Task: estimate the SevenNet-0 (machine-learned potential) result for rhombohedral In3 O6 Sc1 (No. 146).
Answer: formation energy per atom -2.07 eV per atom

Task: estimate the PBE result for monoclinic Ag4 Au1 Pd1 Sn2 (No. 6) (remark: doubtful: it includes the strain energy of another functional's geometry).
Answer: formation energy per atom -0.09 eV per atom

Q: What does r²SCAN give for hexagonal Cu5 Sn3 (No. 187) (remark: doubtful: it includes the strain energy of another functional's geometry)?
A: The formation energy per atom is 0.19 eV per atom.

Q: What does PBE give for orthorhombic ordered Ta0.5Nb0.5N (No. 25) (Pmm2 order with 33% unlike pairs)?
A: The formation energy per atom is -1.17 eV per atom.

Q: What does WC give for trigonal Al1 La1 N3 Sc1 (No. 156) (remark: doubtful: it includes the strain energy of another functional's geometry)?
A: The formation energy per atom is -1.54 eV per atom.

Q: What does PBEsol give for monoclinic Fe3 Ni3 Se4 (No. 8)?
A: The formation energy per atom is -0.07 eV per atom.

Q: What does MACE-MPA-0 (machine-learned potential) give for hexagonal Al1 N2 Ta1 (No. 174)?
A: The formation energy per atom is -0.75 eV per atom.

Task: estimate the LAK result for tetragonal Al1 Ga1 Se4 Zn1 (No. 82).
Answer: formation energy per atom -0.89 eV per atom

Task: estimate the r²SCAN result for orthorhombic ordered Sn0.1Ge0.9 (No. 44).
Answer: formation energy per atom 0.02 eV per atom

Q: What does LDA give for rhombohedral As1 Hg2 I1 (No. 160)?
A: The formation energy per atom is -0.21 eV per atom.

Task: estimate the PBE result for hexagonal ordered SrZn2.5Cd2.5 (No. 187).
Answer: formation energy per atom -0.18 eV per atom

Task: estimate the PBE result for NaBiTe2 (R-3m).
Answer: formation energy per atom -0.55 eV per atom

Q: What does r²SCAN give for trigonal ordered Sc0.5Ga0.5N (No. 156) (remark: doubtful: it includes the strain energy of another functional's geometry)?
A: The formation energy per atom is -1.23 eV per atom.

Q: What does PBEsol give for PbSnAs2 (I-42d)?
A: The formation energy per atom is 0.12 eV per atom.

Task: estimate the SevenNet-l3i5 (machine-learned potential) result for orthorhombic Nb1 Se5 Ta1 (No. 38).
Answer: formation energy per atom -0.42 eV per atom

Task: estimate the r²SCAN result for orthorhombic Co1 Fe1 Ni1 Pt1 (No. 47) (remark: doubtful: it includes the strain energy of another functional's geometry).
Answer: formation energy per atom -0.23 eV per atom

Q: What does LDA give for NbMoTe4 (P21/m) (remark: doubtful: it includes the strain energy of another functional's geometry)?
A: The formation energy per atom is -0.30 eV per atom.

Q: What does PBE give for orthorhombic As1 Br1 In1 Tl1 (No. 69)?
A: The formation energy per atom is -0.30 eV per atom.

Q: What does PET-MAD-S 1.6 (machine-learned potential) give for Mg5ZnSe6 (R3)?
A: The formation energy per atom is -1.37 eV per atom.

Q: What does PBE give for NiAs-type CrTe (spins ferromagnetic) (remark: doubtful)?
A: The formation energy per atom is -0.02 eV per atom.

Q: What does PBE give for orthorhombic Ba1 Hf3 O9 Sr2 (No. 65)?
A: The formation energy per atom is -3.38 eV per atom.

Q: What does PBE+U give for orthorhombic Mn1 O4 Se1 (No. 62)?
A: The formation energy per atom is -1.52 eV per atom.

Task: estimate the MACE-MPA-0+D3(BJ) (machine-learned potential) result for monoclinic Al1 Ga1 S3 (No. 12).
Answer: formation energy per atom -0.97 eV per atom

Q: What does PET-OMat-S (machine-learned potential) give for tetragonal Bi2 Pb1 Te4 (No. 119)?
A: The formation energy per atom is -0.16 eV per atom.
In experiments on Bi2 Pb1 Te4 (R-3m), the formation enthalpy is -150 kJ/mol.

Q: What does LAK give for hexagonal Hg1 N2 Sn1 (No. 187) (remark: doubtful: it includes the strain energy of another functional's geometry)?
A: The formation energy per atom is 1.26 eV per atom.

Q: What does PBEsol give for orthorhombic Ag3 Bi1 Ga1 Ni3 (No. 25)?
A: The formation energy per atom is 0.12 eV per atom.

Q: What does revPBE give for ScInAlN3 (Imm2) (remark: doubtful: it includes the strain energy of another functional's geometry)?
A: The formation energy per atom is -0.64 eV per atom.

Task: estimate the PET-MAD-S 1.6 (machine-learned potential) result for tetragonal C1 N1 Nb1 Zr1 (No. 123).
Answer: formation energy per atom -1.26 eV per atom

Task: estimate the PBE result for monoclinic ordered Hf0.6Zr0.4N (No. 12).
Answer: formation energy per atom -1.76 eV per atom

Q: What does r2SCAN+rVV10 give for WTaSeTe3 (P3m1) (remark: doubtful: it includes the strain energy of another functional's geometry)?
A: The formation energy per atom is -0.30 eV per atom.

Q: What does PBE give for tetragonal Ag5 V4 (No. 139)?
A: The formation energy per atom is 0.20 eV per atom.

Q: What does LDA give for γ-Y2Si2O7 (No. 14) (remark: doubtful: it includes the strain energy of another functional's geometry)?
A: The formation energy per atom is -3.63 eV per atom.